{"formula": "Cd5BeS3Se3", "sg": "P3m1, #156", "xc": "DFT-PBEsol", "cell volume per atom [Å3/atom]": 24.6}
{"formula": "HfAg3", "sg": "Pm-3m, #221", "xc": "SevenNet-0 (machine-learned potential)", "cell volume per atom [Å3/atom]": 18.6}
{"formula": "GaSn", "sg": "P-6m2", "xc": "DFT-r2SCAN", "E_form [eV atom⁻¹]": 0.22}
{"formula": "MnRu3Ga4", "sg": "P4/mmm, #123", "xc": "DFT-PBEsol", "elastic stiffness coefficient c13 [GPa]": 159.9, "elastic stiffness coefficient c33 [GPa]": 276.6, "elastic stiffness coefficient c44 [GPa]": 105.1, "largest atomic spin magnetic moment [Bohr magnetons]": 2.506, "Poisson's ratio (Voigt–Reuss–Hill average)": 0.305, "aggregate compressional wave velocity V_P [km s⁻¹]": 5.526}